compound & symmetry & case & theory & remark & result \\
\hline
orthorhombic Y$_2$Zn$_3$Ge & Fmmm, No. 69 & neutral Y vacancy (next to 4 Ge and 8 Zn), 36-atom simulation cell & DFT-r2SCAN & - & density of states within about 0.4 eV of the Fermi level 0.462 states/eV per atom \\
trigonal dipalladium silicide & P31m, No. 157 & Ge at the Pd position (4-fold site), 1 in every 18 substituted & DFT-PBEsol & - & density of states within about 0.4 eV of the Fermi level 0.230 states/eV per atom \\
orthorhombic V$_6$Al$_2$C & Immm, No. 71 & - & BLYP & - & density of states within about 0.4 eV of the Fermi level 0.796 states/eV per atom \\
Co3Cu2 & Cm & neutral N interstitial, 30-atom cell & DFT-PBEsol & - & density of states within about 0.4 eV of the Fermi level 1.018 states/eV per atom; spin polarisation near the Fermi level -57.67 %; largest spin moment on one atom 1.674 μB \\
Co12NiPd3 & P-6m2 & - & optPBE-vdW & - & density of states within about 0.4 eV of the Fermi level 1.016 states/eV per atom; spin polarisation near the Fermi level -57.54 %; largest spin moment on one atom 1.658 μB \\
hexagonal Y$_6$CoBiSb & P-6, No. 174 & - & SOGGA11 & - & density of states within about 0.4 eV of the Fermi level 1.196 states/eV per atom; energy of mixing from Y6CoBi2 and Y6CoSb2 in the P-62m structure -0.226 meV/atom \\
monoclinic MgY$_6$Ru$_5$ & C2/m, No. 12 & Fe at the Ru position (site 3 of 3), 1 in every 10 substituted & DFT-HSE06 & - & density of states within about 0.4 eV of the Fermi level 0.422 states/eV per atom; spin polarisation near the Fermi level -1.96 %; net spin moment of the cell 3.021 μB; largest spin moment on one atom 3.344 μB \\
trigonal Ga$_2$AlNAs$_2$ & P3m1, No. 156 & - & r2SCAN-L & - & density of states within about 0.4 eV of the Fermi level 0.084 states/eV per atom \\
NbTi5Si6 & Immm & neutral Ti vacancy (site 2 of 3), 24-atom cell & r2SCAN+SOC & doubtful: the average over energy may be far from the value at the Fermi level itself, and can even change the other way & density of states within about 0.4 eV of the Fermi level 0.563 states/eV per atom \\
triclinic Ir$_2$Cu$_2$S$_5$O & P1, No. 1 & - & DFT (LDA) & - & density of states within about 0.4 eV of the Fermi level 0.578 states/eV per atom \\
trigonal Y$_3$PdZn$_3$Si$_2$ & P31m, No. 157 & neutral Zn-on-Si antisite, 27-atom simulation cell & DFT-PBEsol & - & density of states within about 0.4 eV of the Fermi level 0.477 states/eV per atom \\
tetragonal LaPdGaN & P4/nmm, No. 129 & neutral Pd vacancy, 32-atom simulation cell & DFT-HSE06 & - & density of states within about 0.4 eV of the Fermi level 0.285 states/eV per atom \\
hexagonal LaPtSb & P6$_3$mc, No. 186 & neutral La vacancy, 24-atom simulation cell & optB88-vdW & - & density of states within about 0.4 eV of the Fermi level 0.506 states/eV per atom \\
CaNi4AsP2 & P4/mmm & Se substituting for P, 1 in 8 & DFT-PBEsol & - & density of states within about 0.4 eV of the Fermi level 0.608 states/eV per atom \\
Ta3V2N5 & P-6m2 & C substituting for N (site 1 of 3), 1 in 20 & DFT-PBEsol & - & density of states within about 0.4 eV of the Fermi level 0.249 states/eV per atom \\
orthorhombic Ca$_5$TaN$_4$F$_2$ & Amm2, No. 38 & - & MS1 & doubtful: a missing or small moment may come from starting with too little spin, or none & density of states within about 0.4 eV of the Fermi level 0.195 states/eV per atom \\
monoclinic Ca$_2$La$_2$InSnGe$_4$ & P2/m, No. 10 & - & BEEF-vdW & - & density of states within about 0.4 eV of the Fermi level 0.424 states/eV per atom; energy of mixing from La4InSnGe4 and Ca4InSnGe4 in the P4/m structure -16.50 meV/atom \\
gamma-TiAl & P4/mmm & Mg substituting for Al, 12.5% Mg & DFT-PBEsol & - & density of states within about 0.4 eV of the Fermi level 0.940 states/eV per atom \\
trigonal Ti$_3$Ta$_4$NbC$_4$ & P3m1, No. 156 & neutral Ti-on-Ta antisite (site 3 of 4), 48-atom simulation cell & DFT-r2SCAN & - & density of states within about 0.4 eV of the Fermi level 0.612 states/eV per atom \\
triclinic Ba$_2$Sn$_2$Sb$_3$ & P-1, No. 2 & - & DFT-r2SCAN & doubtful: it relaxed to a cell whose proportions differ from the given one's by over 8% & density of states within about 0.4 eV of the Fermi level 0.216 states/eV per atom \\
Ca2Au3Zn4Sn & P-4m2 & neutral Ca vacancy, 30-atom cell & DFT-r2SCAN & - & density of states within about 0.4 eV of the Fermi level 0.373 states/eV per atom \\
SnW2MoS8 & Pmm2 & - & HSE06+D3(BJ) & - & density of states within about 0.4 eV of the Fermi level 0.128 states/eV per atom \\
orthorhombic Fe$_6$B$_2$Si & Immm, No. 71 & Co at the Fe position (10-fold site), 1 in every 24 substituted & DFT-HSE06 & - & density of states within about 0.4 eV of the Fermi level 0.294 states/eV per atom; spin polarisation near the Fermi level -26.56 %; net spin moment of the cell 62.46 μB; largest spin moment on one atom 2.961 μB \\
tetragonal ordered Ag$_3$In$_{0.5}$Al$_{0.5}$ & P4/mmm, No. 123 & Pt at the Ag position (next to 8 Ag, 2 Al and 2 In), 1 in every 24 substituted & DFT-r2SCAN & - & density of states within about 0.4 eV of the Fermi level 0.308 states/eV per atom \\